DFT-PBE predicts that tetragonal CoMn₃ (P4/mmm, #123) (+3% equibiaxial strain in (001), other strain components zero) (remark: doubtful) has a density of states within about 0.2 eV of the Fermi energy of 0.984 states/eV per atom, an average Fermi velocity of 2.027 10⁵ m/s, a spin polarization near the Fermi level of 56.94 %, a largest on-site spin moment of 2.981 Bohr magnetons, an elastic strain energy of 20.97 meV per atom and a direction-averaged in-plane stress σip (positive for tension) of 8.858 GPa.